First-principles data

| Formula | Space group | Case | Functional | Theoretical band gap [eV] |
|---|---|---|---|---|
| MgHgZn2TeSe3 | Cm, #8 | +3% biaxial strain in the (001) plane | HSE12s | 1.8 |